Within DFT-PBE, K2La2Hf3O10 (I4/mmm) (on the lattice of K2La2Ti3O10) is found to have a ⟨dNN⟩ of 2.089 Å and a first-shell ⟨d⟩ at the Hf site of 1.956 Å.
half-Heusler ScPtSb was studied in DFT (LDA), where its min. optical phonon freq. at Γ (imag. as negative) equals 165.4 cm-1.